crystal  symmetry  case  theory  one-dimensional root-mean-square displacement of strontium at 298 K from r2SCAN [Å]
rhombohedral BiKO$_6$Sr$_3$  R$\bar{3}$c  element: Sr  r2SCAN, harmonic  0.09